DFT results

According to optB88-vdW on rev-vdW-DF2 geometries, an ordered monolayer of the phosphonic acid C11H25O3P (R-PO(OH)2 → RPO3H* + ½ H2, R = undecyl) on bare Co(0001) substrate (4.76 × 10¹⁴ molecules/cm², 1 per cell) (remark: not checked against measurements; uncertain by about 0.2 μB) has a change in slab spin moment due to the molecular overlayer (ferromagnetic state) of 0.0 μB per molecule.